Calculations on SnSSe (P2/m, monoclinic) (uniaxial [001] strain of +1%) with MACE-MPA-0+D3(BJ) (machine-learned potential) yield a wavenumber of the lowest-lying optical phonon at the Brillouin zone centre (negative if imaginary) of 63.91 cm-1.
With PET-OMAD-S (machine-learned potential), we obtain for PbCdSe2 (P3m1) a wavenumber of the lowest-lying optical phonon at the Brillouin zone centre (negative if imaginary) of 14.08 cm-1.